- stannite copper manganese tin selenide, +1.8% shear deformation between [001] and [100]: PBE calculated VBM–CBM gap 0.00 eV [observed: unstrained Cu2MnSnSe4 (kesterite, I-4): band gap 0.88 eV (direct)]
- SrLa3VO8 [#63]: PBE+U formation energy per atom -3.50 eV atom⁻¹
- ZrSnHf2Si4O16 [Immm], -3.6% biaxial strain in the (001) plane: r2SCAN+D3(BJ)-ATM cell volume per atom 9.6 A^3/atom
- Mo2Ru3 [#164]: PBEsol formation energy per atom 0.14 eV atom⁻¹
- Cd2SeTe [#160]: optB88-vdW (remark: without LO-TO splitting) maximum zone-center phonon frequency (no LO-TO splitting) 175 cm⁻¹
- Mg2ZnPb2 [#13], with the lattice vectors of Mg2ZnSn2: rev-vdW-DF2 (remark: doubtful) DOS near EF (about ±0.2 eV) 0.433 states/eV per atom
- MgCd2ZnS4 [#156], -1.2% uniaxial deformation along [11-20]: PBEsol (remark: without LO-TO splitting) maximum zone-center phonon frequency (no LO-TO splitting) 375 cm⁻¹
- cobalt monogermanide (CoGe) [#216]: PET-OMat-S (machine-learned potential) relative total energy (P213 phase taken as zero) 691.3 meV per atom
- WMoN2 [#9], ε_biax = -1% in the (001) plane: MACE-MPA-0 (machine-learned potential) (remark: doubtful) cell volume per atom 9.8 A^3/atom
- SnPt2TeS2Se3, sheet: HSE06 (remark: doubtful) E_vac − E_CBM 4.54 eV
- Fe3CoMnNi [P4mm]: PBE (remark: doubtful) magnetization M 1.07 μB/atom
- Sn3SiO8 [#65], ε_biax = +2% in the (100) plane: GLLB-SC calculated VBM–CBM gap 2.72 eV